## defect complex of an oxygen vacancy and an added hydrogen atom near the a-Al2O3/a-InGaZnO4 heterointerface, 0.4 Å into the a-Al2O3 from interface 2
r2SCAN meta-GGA results
remark: one site in one model; one charge is only metastable; the passivant doesn't stay bonded at the defect; includes a wider rearrangement of the stack; an unsure charge correction; the same calculation in HSE06 missed its lab check
ε(+3/+2) − E_VBM, a-InGaZnO4: 3.28 eV
ε(+3/+1) − E_VBM, a-InGaZnO4: 2.29 eV

## low-density amorphous structure of InGaZnO4 at 5.53 grams per cubic centimetre, In atom (bonded to 5 O; 3.83 Å from the defect) at an O vacancy holding two H (charge 0; as two H on metals; the missing O was bonded to 1 Ga and 2 Zn; nearest metals Zn at 1.7 Å, Ga at 2.2 Å, Zn at 2.6 Å, Zn at 3.3 Å and Ga at 3.7 Å)
HSE06 on r²SCAN geometries results
remark: such values missed their lab check, which had only other elements; a learned potential made the glass; includes a lasting rearrangement of the glass
¹¹⁵In quadrupole coupling C_Q (eQV_zz/h): 189 MHz

## 4H-SiC, N_C–O_i, 4H polytype, charge 0, spin 1/2, on the quasi-cubic site of C, about Cs symmetry, nucleus: C with 4 Si at 1.85 to 1.88 Å, 1.85 Å from the atom with the most spin, mean of 2 alike
r²SCAN on HSE06 geometries results
remark: this charge is never the stable one; in a test radical the isotropic part was over 25% off the all-electron value
isotropic ¹³C hyperfine coupling constant: 33.4 MHz
¹³C anisotropic hyperfine parameter b (A∥ = a + 2b): 2.63 MHz

## bare Ru(0001) surface, (cyclopentadienyl)tris(dimethylamido)hafnium adsorbed on a full inhibitor layer of isopropanol (bound by iPrOH → C3H7O* + ½ H2; 3.8 per nm²), 1.57 nm² periodic slab model
optB88-vdW//r²SCAN+rVV10 results
remark: not checked against measurements
molecular adsorption energy (negative if bound): -0.82 eV

## reactant complex of the gas-phase ligand exchange Pt(acac)2 + Al(CH3)3 → Pt(acac)(CH3) + Al(acac)(CH3)2, singlet; acac: acetylacetonate
ωB97X-D3(BJ) results
distance between the Pt and O atoms whose bond is broken in the reaction: 2.00 Å
platinum-oxygen bond order from Mayer analysis for the bond that the reaction breaks: 1.02
distance between the Al and C atoms whose bond is broken in the reaction: 1.98 Å
aluminum-carbon bond order from Mayer analysis for the bond that the reaction breaks: 1.03
distance between the Pt and C atoms that become bonded in the reaction: 3.33 Å
Mayer bond order of the Pt–C bond formed in the reaction: 0.04

## amorphous In-Ga-Zn oxide (In:Ga:Zn = 2:3:1), Ga atom (with a share of the trapped electrons; neighbours O at 1.95, 1.98 and 2.02 Å; nearest metal In at 2.84 Å; 4.28 Å from the defect) at an O vacancy holding one H (charge -1; as H on metal; the missing O was bonded to 1 In and 2 Ga; nearest metals Ga at 1.6 Å, Ga at 2.2 Å, In at 2.5 Å, Ga at 2.7 Å and Ga at 3.5 Å)
r2SCAN meta-GGA results
remark: such values missed their lab check; a learned potential made the glass; it may ionize in a larger cell; metals trap two of the electrons, and in HSE06 such forms are almost never as stable as charge +1
C_Q(⁷¹Ga): -18.6 MHz
ηQ: 0.60

## the aqueous oxidation of the Ge-H bond of Ge(GeH3)3-H (a cluster model of germanium) by HO2⁻, 3 further explicit waters, etchant at 1 mol/L, one-step oxidation
r²SCAN-D4/SMD//B3LYP-D4 results
remark: this method missed its lab check; the change with temperature is unreliable; ωB97M-V's barriers for Ge and SiGe are far above those from measured etch rates
base-10 logarithm of the per-bond Eyring rate in s⁻¹ at 80 °C and an etchant concentration of 1 mol L⁻¹: 1.4

## bare α-Al2O3(0001), surface Al atom (bonded to 3 O, and to Br of the adsorbate; 0.4 Å above the adsorbate-free surface's top heavy atom; one of 3 alike) beside reacted SiBr4 (split into Br3Si (on Al and O) and Br (on Al)), coverage 0.73 per nm²
r²SCAN ΔSCF on r²SCAN+rVV10 geometries results
remark: its lab check passed, but had no case like this; other products may be lower
Al 2p3/2 core-level shift with respect to the substrate line: 0.52 eV
Al 2p3/2 BE shift from the substrate line (initial-state part only): 0.36 eV
final-state contribution to the Al 2p3/2 core-level shift relative to the substrate peak: 0.16 eV

## Σ = 17 [001](410) symmetrical tilt boundary in diamond cubic germanium
r2SCAN meta-GGA results
remark: not checked against measurements
work of separation from the relaxed surface energies of the pristine crystal: 1.66 J m-2
W_sep (perfect crystal, cleaved on the boundary planes): 2.23 J m-2

## hexagonal La2O3 (P-3m1), interstitial Ga, in the lowest form on its migration path
DD-r²SCAN results
remark: a rival form or path lies close; not checked against measurements
relaxation volume for q = +1, EF at the VBM: 17.8 Å3
trace of the relaxation volume tensor for q = +1, EF at the CBM: 18.3 Å3

## rutile SnO2, point defect W_Sn, ground-state configuration in each charge state
HSE06 hybrid DFT results
remark: not checked against measurements
relaxation volume for q = +2, EF at the VBM: -4.0 Å3
trace of the relaxation volume tensor for q = +2, EF at the CBM: 13.7 Å3
change in formation energy per unit tensile biaxial strain in the (001) plane for charge state +2 with the Fermi level at the valence band maximum: 56 meV/%
rate of change of formation energy with axial tensile strain, stress applied along [100] only, charge +2, electron chemical potential at the valence band maximum: 12 meV/%

## individual magnesium atom on otherwise adsorbate-free W2N(001) with a tetragonal β-Mo2N-type lattice
RPBE results
remark: the same calculation in r2SCAN+rVV10 missed its lab check on metal adatoms; the surface is metastable, as it has a lower form
E_ads (vs. isolated atom, negative = bound): -1.431 eV

## wurtzite AlN with In on 4.17% of the cation sites and La on 4.17% of the cation sites, stress-free, one quasi-random Al44In2La2N48 cell, single domain
DFT-LDA results
remark: the same calculation in r2SCAN+rVV10 missed its lab check
piezoelectric coefficient d33: 6.6 pm/V
piezoelectric coefficient d31: -2.9 pm/V
piezoelectric coefficient d15: -4.7 pm/V
clamped-film piezoelectric coefficient d33,f along c: 4.70 pm/V

## hydroxylated monoclinic ZrO2(-111), with 4.5 bridging OH per nm², reaction O-H* + RuCpEt(CO)2 → O-RuEt(CO)2* + CpH (RuCpEt(CO)2 = dicarbonyl(cyclopentadienyl)(ethyl)ruthenium), 1.33 nm² cell, gas at 10 Pa
transition-state theory on rev-vdW-DF2//r²SCAN+rVV10 results
remark: this method missed its lab check on sticking probabilities
lg(r_net / s⁻¹) per site, competing pathways excluded, T = 150 °C: -10.1
lg(r_net / s⁻¹) per site, competing pathways excluded, T = 250 °C: -7.5
lg(r_net / s⁻¹) per site, competing pathways excluded, T = 350 °C: -5.9
lg(r_net / s⁻¹) per site, competing pathways excluded, T = 450 °C: -4.9

## TiN (100) surface, bare before adsorption, with 22.4 × 10¹⁴ H atoms/cm² adsorbed, removal of one surface atom as TiH(g), in-plane supercell area: 0.71 nm2
rev-vdW-DF2//r²SCAN+rVV10 results
remark: not checked against measurements; a rebuilt layer, which a real surface needn't reach; an upper bound
energy cost of removal at the easiest site found, with any ligands abstracted from the surface: 7.82 eV

## hexagonal VN (P-6m2), Ru diffusion via vacancies, substitutional on the N site, paired with V_N
optB86b-vdW on r²SCAN geometries results
remark: not checked against measurements; the host rearranges differently round the pair and the lone vacancy
solute–vacancy binding energy (positive = attractive): 1.54 eV

## the reaction ScCp2* + AlH3Cl* → ScHCp2* + AlH2Cl* on Al/Sc-terminated Al3Sc(111)
harmonic transition-state theory on rev-vdW-DF2 results
remark: this method missed its lab check on barriers; only an estimate, as no saddle converged
log10 of the forward reaction rate per site in s⁻¹ at unit coverages and 200 °C: 11.1
log10 of the forward reaction rate per site in s⁻¹ at unit coverages and 300 °C: 11.3
log10 of the forward reaction rate per site in s⁻¹ at unit coverages and 400 °C: 11.4
common logarithm of the rate constant of the back reaction in s⁻¹ per site, at 300 °C and unit coverages: 8.2

## Al-substituted rutile TiO2 (16-f.u. supercell, 2 Al_Ti, 1 oxygen vacancy), lowest arrangement found, (110) film strained 50% of the way to the lattice of SnO2, space group Cm
r²SCAN+rVV10 results
remark: not checked against measurements; the rutile cell can't hold a distortion that may lower it; for one orientation of the dopants
oxygen character of the valence-band-edge states: 0.99
relative contribution of Ti orbitals to the CB edge: 0.94
relative contribution of O orbitals to the CB edge: 0.05

## gas-phase dissociative ionization e⁻ + Ta(NtBu)H3 → TaH3⁺ + NtBu + 2 e⁻
PBE0-D3(BJ)//ωB97X-D3(BJ) results
remark: not checked against measurements
thermochemical onset at 0 K: 14.27 eV

## bare W(110) surface, reaction Hf(NMe2)4 → C8H23HfN4* + H* (by C-H scission; Hf(NMe2)4 = tetrakis(dimethylamido)hafnium) at a full inhibitor layer of acetic acid (bound by AcOH → C2H3O2* + ½ H2; 7.4 per nm²), less one molecule per cell,, 1.48 nm² periodic slab model
rev-vdW-DF2//r²SCAN+rVV10 results
remark: not checked against measurements; a product has no bond to the surface, and might desorb
reaction energy from the separated reactants to the adsorbed products: 1.29 eV

## amorphous In-Ga-Zn-O (In:Ga:Zn = 3:1:2), Zn atom (bonded to 5 O; to 4 O without the defect; 3.55 Å from the defect) at interstitial H (charge -1; as H on metal; nearest metals Ga at 1.6 Å, Zn at 2.1 Å, In at 3.1 Å, Zn at 3.2 Å and In at 3.3 Å)
HSE06 on r²SCAN geometries results
remark: such values missed their lab check; a learned potential made the glass; usually not the lowest form at this charge; includes a lasting rearrangement of the glass; the sign means little, as η is near 1
⁶⁷Zn NMR quadrupolar coupling parameter C_Q: 18.4 MHz

## gaseous CoCp2, name: bis(cyclopentadienyl)cobalt
binary-encounter-Bethe (BEB) theory on Hartree-Fock orbitals with an ωB97M-V threshold results
remark: not checked against measurements; its ionization threshold is unsure; Hartree-Fock's electronic state may differ from DFT's; a ground state's spin is unsure
total electron-impact ionization cross section at 8 eV: 0.354 Å²
total electron-impact ionization cross section at 10 eV: 1.12 Å²
total electron-impact ionization cross section at 12 eV: 2.45 Å²
total electron-impact ionization cross section at 15 eV: 4.42 Å²
total electron-impact ionization cross section at 20 eV: 8.84 Å²
total electron-impact ionization cross section at 30 eV: 15.9 Å²

## 6-atom platinum cluster on the (111) surface of aluminum
r²SCAN+rVV10 results
remark: this method missed its lab check; reactions weren't searched for, so a lower one may exist
energy of the surface-bond-breaking configuration relative to the lowest-energy intact configuration: -4.79 eV

## Si(100)-(2×1), with one OH and one H on each dimer, and every OH on the same side of the row, etch step (*Si)2(*SiH)Si(OH) + H2O(g) → (*Si)2Si(OH)2 + *SiH2 (H2O breaking the Si-Si dimer bond), 1.18 nm² cell
r²SCAN+rVV10 results
remark: this method missed its lab check on barriers
forward activation barrier starting from the adsorbed reactant: 1.45 eV
energy of the transition state relative to the isolated reactants: 0.79 eV
transition-state energy relative to the final state, ETS − EFS: 1.83 eV